Computed values

compound  space group  case  functional  remark  50% accumulation frequency of the lattice thermal conductivity [THz]  MFP below which phonons contribute 50% of the lattice thermal conductivity [nm]
sapphire (Al₂O₃)  -  C_{Al}, defects of charge -1 at 1×10²⁰ cm⁻³, 300 K, single-mode relaxation time approximation, no scattering by free electrons or holes  PBEsol (partly with r²SCAN force constants) + T-matrix and Boltzmann transport  the same calculation in r2SCAN missed its lab check on dopants that give free carriers; the defect's scattering is probably a little low  3.8  58
4H-SiC  -  Taᵢ, polytype 4H, defect charge +3, defect conc. 1E20/cm3, temp. 300 K, RTA, excl. free-carrier scattering  r²SCAN + T-matrix and Boltzmann transport  this method missed its lab check on dopants that give free carriers; the defect's scattering is probably a little low  2.1  900
zinc-blende ZnTe  -  C_{Zn}, defect charge q = 0, n_def = 1 × 10^20 cm^-3, T = 300 K, RTA solution  HSE06 (partly with r²SCAN force constants) + T-matrix and Boltzmann transport  the same calculation in r2SCAN missed its lab check; from a small supercell, whose images affect the defect strongly  0.92  180
β-Si3N4  P63/m  C on N's site, 2c (on the threefold axis) N site, charge +1, C relaxed off the site, no free-carrier scattering, 1e20 defects/cm³, 300 K, relaxation-time approximation  HSE06 (partly with r²SCAN force constants) + T-matrix and Boltzmann transport  the same calculation in r2SCAN missed its lab check on dopants that give free carriers; the defect's scattering is probably a little low; this method makes the pure crystal's conductivity far too high  4.0  370